DFT results

RPBE//rev-vdW-DF2 run on the reaction CH3CH2OH* → CH3CH2O* + H* on Mo(110) precovered with 8.9 Cl per nm², 1.12 nm² cell (remark: the layer rearranges into a higher form than its reference, and a lower one may exist) finished: Ea,rev (from separately adsorbed products) = 1.03 eV
optB88-vdW//rev-vdW-DF2 run on SiH₂Cl₂(ads) → SiH₂Cl(ads) + Cl(ads) on tetragonal WSi₂(112) (Si termination, Si precoverage 14.5 nm⁻²), in-plane cell area 1.24 nm² (remark: the same calculation in rev-vdW-DF2 missed its lab check on clean surfaces' barriers; the surface itself rearranges; the layer rearranges into a lower form than its reference; the search may have missed a lower arrangement of the layer) finished: Ea,rev (from separately adsorbed products) = 2.23 eV